DFT-r2SCAN predicts that tetragonal UPdSb2 in P4/nmm, #129 has a cell volume per atom of 24 Å³ per atom.